First-principles data

With r²SCAN, we obtain for YCo6P4 in P-6m2 an orbital-resolved DOS at E_F for Y 4d (eV⁻¹ per Y atom) of 0.17, an orbital-resolved DOS at E_F for Co 3d (eV⁻¹ per Co atom) of 0.42 and an orbital-resolved DOS at E_F for P 3p (eV⁻¹ per P atom) of 0.14.